The (011) face of SrCrP₂O₇ (space group P2₁/c) (terminated by Sr over a half layer of O, Cr and O) was studied in r²SCAN+U, where its outward shift δz of outer Sr atoms with respect to mid-slab equals -0.55 Å.